When the reaction GeH4(g) + Cl* → GeH3* + HCl(g) (exchange with a surface group; the two bonds swap partners) at a surface Si atom on Cl-terminated Si(110) (1.25 nm² supercell) is calculated with RPBE//r2SCAN+rVV10 (remark: not checked against measurements; includes a rearrangement after desorption; includes the strain of a crowded layer), the max(Ej − Ei) over all states i and later states j of the reaction path, including the desorbed state is 4.26 eV.